Formula; Space group; Case; experimental value; Functional; Result
TiRu2NiAl2; Cmmm; -; -; optB86b-vdW; density of electronic states g(E) within roughly 0.2 eV on either side of the Fermi level 0.234 states/eV per atom
Pt2Pd2Mg; Immm; -; -; hybrid DFT (HSE06); calculated bandgap energy 0.00 eV
L12 Fe3Ga; Pm-3m; -2% biaxial strain in the (001) plane; -; DFT (r2SCAN); "density 8.247 g/cm^3; average nearest-neighbor distance 2.523 Å; shortest bond length from Fe to its first coordination sphere 2.523 Å; maximum distance from Fe to its first-shell neighbors 2.589 Å; ε⊥ (normal to the (001) plane) 3.050 %"
Zn5OSe4; #119; -; -; DFT (PBEsol); incompressibility 75 GPa
TeS2; #164; -1.5% (0001) biaxial strain; -; rev-vdW-DF2; calculated lowest direct bandgap 0.417 eV
rock-salt YN; Fm-3m; +3% uniaxial strain along [001], other dimensions held; unstrained YN (Fm-3m): band gap 1.5 eV; hybrid DFT (HSE06); calculated bandgap energy 1.08 eV
SnHf2S4Se2; #164; -; -; SCAN+rVV10; formation energy per atom -1.32 eV/atom
ZnRhTi2; #225; in the Sc2RhZn lattice; -; optPBE-vdW; "density of electronic states g(E) within roughly 0.2 eV on either side of the Fermi level 1.423 states/eV per atom; Fermi velocity averaged over the Fermi surface 1.990 10⁵ m/s"
PtZrHf2Se7Te; #6; -; -; r2SCAN+D3(BJ); volume per atom 24.9 A^3/atom
ordered Sr0.5Ca0.5Al2O4; #6; -; -; SevenNet-0 (machine-learned potential); "speed of sound (shear waves, polycrystal) 4.358 km/s; Debye characteristic temperature from elastic data 647.8 K"
GaLiH; #166; -; -; hybrid DFT (HSE06); calculated bandgap energy 0.89 eV
TaSi2C3; P3m1; on the lattice of TiSi2C3; -; DFT-LDA; calculated bandgap energy 0.00 eV